{"formula": "α-NiS", "sg": "P63/mmc, #194", "xc": "vdW-DF2", "formation energy per atom [eV/atom]": -0.28, "observed": "formation enthalpy = -92.8 kJ/mol (NiAs type, 298 K)"}
{"formula": "Cu3PS4", "sg": "Pmn21", "xc": "vdW-DF-cx", "formation energy per atom [eV/atom]": -0.30}